DFT results

Within r²SCAN+rVV10, Al2Te2Se [Imm2] is found to have a cell volume per atom of 29.8 A^3/atom.
Within r²SCAN, rhombohedral InMoZr₆ [R3̄] is found to have a stiffness matrix element C11 of 152 GPa, a stiffness matrix element C12 of 56.7 GPa, a stiffness matrix element C13 of 75.6 GPa, a stiffness matrix element C33 of 163 GPa, a stiffness matrix element C44 of 41.5 GPa and a stiffness matrix element C14 of 0.8 GPa.
Within r²SCAN+rVV10, triclinic C₁₆H₂₀CuN₁₄ [P1̄] is found to have a nearest-neighbour N–H distance of 1.02 Å, a nearest-neighbour C–H distance of 1.09 Å, a nearest-neighbour C–N distance of 1.17 Å and a nearest-neighbour Cu–N distance of 1.97 Å.
K4Ce3PaS8 [R-3m] was studied in r²SCAN+rVV10, where its Bader partial charge averaged over K sites equals 0.80 e, its Bader partial charge averaged over Ce sites equals 1.82 e, its Bader partial charge averaged over Pa sites equals 2.15 e and its Bader partial charge averaged over S sites equals -1.35 e.
Within r²SCAN, monoclinic AgInO₈Se₂ [C2/m] is found to have a m_e* (DOS) of 0.42 m_e, a conduction-band effective DOS at 300 K of 6.8e+18 cm^-3, an E_CB2 − E_CB1 of 2.12 eV, a hole eff. mass of 6.0 m_e, a valence band DOS mass of 13 m_e and an effective DOS N_v (T = 300 K) of 1.2e+21 cm^-3.
tetragonal CaLaPd₅Sb₂ [P4/mmm] was studied in r²SCAN, where its nearest-neighbour Pd–Sb distance equals 2.58 Å, its nearest-neighbour Ca–Pd distance equals 2.91 Å, its nearest-neighbour Pd–Pd distance equals 2.91 Å and its nearest-neighbour La–Pd distance equals 3.47 Å.
Within r²SCAN, monoclinic Pd₈YZn₂ [C2/m] is found to have a real relative permittivity (n² − k²) at 633 nm of -3.9 and a dielectric loss factor ε″ at 633 nm wavelength of 23.
Within r²SCAN, tetragonal InRh₄Zn₂Zr [P4/mmm] is found to have an imaginary dielectric function ε_2 (interband only) at 3 eV of 17 and an imaginary dielectric function ε_2 (interband only) at 5 eV of 9.5.
Within r²SCAN, cubic chromium monosilicide (CrSi) [P2₁3] is found to have a rigidity modulus of 113 GPa, a Young's modulus of 274 GPa, a Poisson ratio (ν) of 0.21, a density of 5.39 g/cc, an incompressibility K of 160 GPa and a universal elastic anisotropy index of 0.03. Experimentally, it has a Young's modulus of 269.78 GPa and a density of 5.43 g/cm³ (pycnometry).
tetragonal Al₁₆Co₃La₄ [P4/mmm] was studied in r²SCAN, where its nearest-neighbour Co–Al distance equals 2.41 Å, its nearest-neighbour Al–Al distance equals 2.55 Å and its nearest-neighbour La–Al distance equals 3.08 Å.
Within r²SCAN+U, triclinic F₆PdV [P1̄] is found to have a hydrostatic pressure coefficient of the energy gap of -9.9 meV/GPa, a calculated V(dE_g/dV) of 0.28 eV, a calculated direct-gap volume deformation potential a_V of -0.03 eV, a logarithmic volume derivative of the magnetic moment of 0.00 and an incompressibility K of 27.8 GPa.
hexagonal Ba₂O₆RhTa [P6₃/mmc] was studied in r²SCAN, where its Bader partial charge averaged over Ba sites equals 1.60 e, its Bader partial charge averaged over Rh sites equals 1.34 e, its Bader partial charge averaged over Ta sites equals 2.95 e and its Bader partial charge averaged over O sites equals -1.25 e.
Li2YbTaF8 [I-4] was studied in r²SCAN, where its unsigned on-site spin magnetic moment (Yb, w/ SOC) equals 0.14 μ_B, its unsigned on-site spin magnetic moment (Ta, w/ SOC) equals 0.59 μ_B and its spin contribution to the total magnetic moment with SOC equals 1.08 μB per formula unit.
Y6PtAs2S3 [C2/m] was studied in r²SCAN, where its average interband ε₂ between 800 and 2500 nm equals 22.
pyrochlore Hg₂O₇Ta₂ was studied in r²SCAN, where its distance to the convex hull equals 0.0 meV atom⁻¹, its E_coh equals 5.49 eV per atom, its density equals 10.09 g/cc and its E_form (SOC) equals -2.142 eV per atom.
Within r²SCAN, tetragonal NiPt₃ [I4/mmm] is found to have an average interband ε₂ between 800 and 2500 nm of 59.
Within r²SCAN, the Mössbauer signal from 99Ru nuclei in tetragonal GaNbRu₂ [P4/mmm] is found to have a Ru Mössbauer isomer shift with respect to ruthenium metal of -0.29 mm/s, a Ru quadrupole interaction eQV_zz of -0.49 mm/s, a zz component of the Ru electric-field-gradient tensor in its principal axis system of -6.38 ×10²¹ V/m² and an electric field gradient asymmetry η at the ruthenium nucleus of 0.00.
trigonal CaCl₆KTl [P3̄1c] was studied in r²SCAN+rVV10 shifted to the HSE06 gap, where its ordinary refractive index at 589 nm equals 1.79 and its real part of the refractive index for E ∥ c at 589 nm equals 1.77.
Within r²SCAN+rVV10, C15H17N3O3 [P-1] is found to have a distance to the convex hull of 186 meV atom⁻¹, an E_coh of 4.90 eV per atom and a density of 1.40 g/cc.
triclinic Cr₃O₂₄P₆W [P1] was studied in r²SCAN+U, where its K/μ equals 1.31, its longitudinal speed of sound equals 5.94 km/s, its transverse acoustic velocity equals 3.66 km/s, its average sound velocity equals 4.04 km/s, its Debye temperature θ_D equals 516 K and its minimum lattice thermal conductivity equals 1.4 W m-1 K-1.
Within r²SCAN, trigonal MoTa₃Zn₈ [P3m1] is found to have an optical absorption per unit volume of a small spherical particle in water between 400 and 700 nm of 14 μm²/μm³ and an optical absorption per unit volume of a small spherical particle in water between 700 and 1350 nm of 3.8 μm²/μm³.
Within r²SCAN, rhombohedral Ga₂Rh₇Sr₃ [R3̄m] is found to have an optical absorption per unit volume of a small spherical particle in water between 400 and 700 nm of 19 μm²/μm³ and an optical absorption per unit volume of a small spherical particle in water between 700 and 1350 nm of 3.7 μm²/μm³.
tetragonal GaLaNiPRh [P4/nmm] was studied in r²SCAN, where its nearest-neighbour Ni–P distance equals 2.22 Å, its nearest-neighbour Rh–P distance equals 2.46 Å, its nearest-neighbour Ni–Ga distance equals 2.49 Å and its nearest-neighbour La–Ni distance equals 3.08 Å.
BaSrPdZn [R3m] was studied in r²SCAN+rVV10, where its rigidity modulus equals 8.5 GPa, its Young's modulus equals 22.8 GPa, its Poisson ratio (ν) equals 0.34, its density equals 4.72 g/cc, its incompressibility K equals 22.5 GPa and its universal elastic anisotropy index equals 2.0.